First-principles data

r2SCAN+rVV10 run on polar orthorhombic Hf0.5Zr0.5O2 (space group 29) with a cation-site Ce fraction of 12.5%, ε = -2% (biaxial), (001) film, Hf14Zr14Ce4O64 SQS supercell, uniform P reversal, spacer and polar layers trading places finished: average relative displacement of anions and cations on polarization reversal = 0.556 angstrom, path-averaged effective charge of an anion = -2.02 e